DFT results

Crystal; Symmetry; Method; Result
BaLaAuTeSe₂; Cmcm; r2SCAN+rVV10; "average partial charge on barium by Bader partitioning 1.45 e; average partial charge on lanthanum by Bader partitioning 1.80 e; average partial charge on gold by Bader partitioning -0.34 e; average partial charge on tellurium by Bader partitioning -0.78 e; average partial charge on selenium by Bader partitioning -1.06 e"
HfNi2Sn2; P4/nmm; DFT (r2SCAN); "average partial charge on hafnium by Bader partitioning 1.59 e; average partial charge on nickel by Bader partitioning -0.70 e; average partial charge on tin by Bader partitioning -0.10 e"
CoIrBi₆; C2/m; r2SCAN+rVV10; "average partial charge on cobalt by Bader partitioning -0.17 e; average partial charge on iridium by Bader partitioning -0.81 e; average partial charge on bismuth by Bader partitioning 0.16 e"
NaVO2F2; P21; DFT (r2SCAN); "average partial charge on sodium by Bader partitioning 0.91 e; average partial charge on vanadium by Bader partitioning 2.38 e; average partial charge on oxygen by Bader partitioning -0.91 e; average partial charge on fluorine by Bader partitioning -0.73 e"
AcTaS₄; I4₁/amd; r2SCAN+rVV10; "average partial charge on actinium by Bader partitioning 2.14 e; average partial charge on tantalum by Bader partitioning 2.12 e; average partial charge on sulfur by Bader partitioning -1.06 e"
Ta₂FeCo; Amm2; DFT (r2SCAN); "average partial charge on tantalum by Bader partitioning 1.08 e; average partial charge on iron by Bader partitioning -1.03 e; average partial charge on cobalt by Bader partitioning -1.12 e"
Ca2Pd3PtAs4; P-4m2; DFT (r2SCAN); "average partial charge on calcium by Bader partitioning 1.47 e; average partial charge on palladium by Bader partitioning -0.42 e; average partial charge on platinum by Bader partitioning -0.68 e; average partial charge on arsenic by Bader partitioning -0.25 e"
FeNiRh₄Ga₂; P4/mmm; DFT (r2SCAN); "average partial charge on iron by Bader partitioning 0.77 e; average partial charge on nickel by Bader partitioning 0.26 e; average partial charge on rhodium by Bader partitioning -0.56 e; average partial charge on gallium by Bader partitioning 0.60 e"
Mn₃Ni₇Ge₂; I4/mmm; DFT (r2SCAN); "average partial charge on manganese by Bader partitioning 0.70 e; average partial charge on nickel by Bader partitioning -0.25 e; average partial charge on germanium by Bader partitioning -0.16 e"
Mg₂IrBi; P4/mmm; DFT (r2SCAN); "average partial charge on magnesium by Bader partitioning 1.57 e; average partial charge on iridium by Bader partitioning -2.44 e; average partial charge on bismuth by Bader partitioning -0.70 e"
La₂AgAu₃Si₄; P-4m2; DFT (r2SCAN); "average partial charge on lanthanum by Bader partitioning 1.62 e; average partial charge on silver by Bader partitioning -0.36 e; average partial charge on gold by Bader partitioning -1.28 e; average partial charge on silicon by Bader partitioning 0.24 e"
CaIrZn4; Pmma; DFT (r2SCAN); "average partial charge on calcium by Bader partitioning 1.37 e; average partial charge on iridium by Bader partitioning -1.37 e; average partial charge on zinc by Bader partitioning 0.00 e"
Ra₂LaCu₂TaO₈; P4/mmm; r2SCAN+U; "average partial charge on radium by Bader partitioning 1.63 e; average partial charge on lanthanum by Bader partitioning 2.13 e; average partial charge on copper by Bader partitioning 1.08 e; average partial charge on tantalum by Bader partitioning 2.99 e; average partial charge on oxygen by Bader partitioning -1.32 e"
RaLa₂Mn₂O₇; I4/mmm; r2SCAN+U; "average partial charge on radium by Bader partitioning 1.61 e; average partial charge on lanthanum by Bader partitioning 2.11 e; average partial charge on manganese by Bader partitioning 1.76 e; average partial charge on oxygen by Bader partitioning -1.34 e"
K₅AgCl₆; C2/m; r2SCAN+rVV10; "average partial charge on potassium by Bader partitioning 0.84 e; average partial charge on silver by Bader partitioning 0.62 e; average partial charge on chlorine by Bader partitioning -0.81 e"
VZn5; Cmmm; DFT (r2SCAN); "average partial charge on vanadium by Bader partitioning 0.83 e; average partial charge on zinc by Bader partitioning -0.17 e"
CeCl₂F; C2/c; r2SCAN+U; "average partial charge on cerium by Bader partitioning 2.24 e; average partial charge on chlorine by Bader partitioning -0.73 e; average partial charge on fluorine by Bader partitioning -0.77 e"
YbGeF₇; P2₁; DFT (r2SCAN); "average partial charge on ytterbium by Bader partitioning 2.41 e; average partial charge on germanium by Bader partitioning 2.84 e; average partial charge on fluorine by Bader partitioning -0.75 e"
Ta3Mo; Pmma; DFT (r2SCAN); "average partial charge on tantalum by Bader partitioning 0.21 e; average partial charge on molybdenum by Bader partitioning -0.62 e"
CrRhZnGa; F-43m; DFT (r2SCAN); "average partial charge on chromium by Bader partitioning 0.69 e; average partial charge on rhodium by Bader partitioning -0.97 e; average partial charge on zinc by Bader partitioning 0.16 e; average partial charge on gallium by Bader partitioning 0.12 e"
Gd₂Te₄O₁₁; C2/c; DFT (r2SCAN); "average partial charge on gadolinium by Bader partitioning 2.27 e; average partial charge on tellurium by Bader partitioning 2.35 e; average partial charge on oxygen by Bader partitioning -1.27 e"
YIr3Si7; R-3c; DFT (r2SCAN); "average partial charge on yttrium by Bader partitioning 1.84 e; average partial charge on iridium by Bader partitioning -1.86 e; average partial charge on silicon by Bader partitioning 0.54 e"
Sc4CuZnAl2; R-3m; DFT (r2SCAN); "average partial charge on scandium by Bader partitioning 1.40 e; average partial charge on copper by Bader partitioning -1.38 e; average partial charge on zinc by Bader partitioning -1.16 e; average partial charge on aluminum by Bader partitioning -1.53 e"
Nb₅Rh₄Cu; P4/mmm; DFT (r2SCAN); "average partial charge on niobium by Bader partitioning 0.97 e; average partial charge on rhodium by Bader partitioning -1.03 e; average partial charge on copper by Bader partitioning -0.73 e"
Cu₂Mn₂O₇; C2/c; r2SCAN+U; "average partial charge on copper by Bader partitioning 1.28 e; average partial charge on manganese by Bader partitioning 2.02 e; average partial charge on oxygen by Bader partitioning -0.94 e"
Ag₅PS₄Cl₂; Amm2; DFT (r2SCAN); "average partial charge on silver by Bader partitioning 0.51 e; average partial charge on phosphorus by Bader partitioning 1.39 e; average partial charge on sulfur by Bader partitioning -0.68 e; average partial charge on chlorine by Bader partitioning -0.61 e"
BaCaBi; I4/mmm; r2SCAN+rVV10; "average partial charge on barium by Bader partitioning 1.19 e; average partial charge on calcium by Bader partitioning 1.18 e; average partial charge on bismuth by Bader partitioning -2.01 e"
LaSc₃Au₂; Pmc2₁; DFT (r2SCAN); "average partial charge on lanthanum by Bader partitioning 1.19 e; average partial charge on scandium by Bader partitioning 1.45 e; average partial charge on gold by Bader partitioning -2.78 e"
Na2Au2ThTe4; C2/m; r2SCAN+rVV10; "average partial charge on sodium by Bader partitioning 0.86 e; average partial charge on gold by Bader partitioning -0.35 e; average partial charge on thorium by Bader partitioning 2.03 e; average partial charge on tellurium by Bader partitioning -0.76 e"
C₁₆H₂₀Cl₂CuN₈O₆; P-1; r2SCAN+rVV10; "average partial charge on copper by Bader partitioning 1.12 e; average partial charge on carbon by Bader partitioning 0.85 e; average partial charge on oxygen by Bader partitioning -1.21 e; average partial charge on nitrogen by Bader partitioning -1.28 e; average partial charge on hydrogen by Bader partitioning 0.20 e; average partial charge on chlorine by Bader partitioning -0.65 e"
Ca₃Y₃MgTe₈; R-3m; r2SCAN+rVV10; "average partial charge on calcium by Bader partitioning 1.45 e; average partial charge on yttrium by Bader partitioning 1.82 e; average partial charge on magnesium by Bader partitioning 1.65 e; average partial charge on tellurium by Bader partitioning -1.43 e"
La2NiRh3Si4; P-4m2; DFT (r2SCAN); "average partial charge on lanthanum by Bader partitioning 1.57 e; average partial charge on nickel by Bader partitioning -0.33 e; average partial charge on rhodium by Bader partitioning -1.26 e; average partial charge on silicon by Bader partitioning 0.24 e"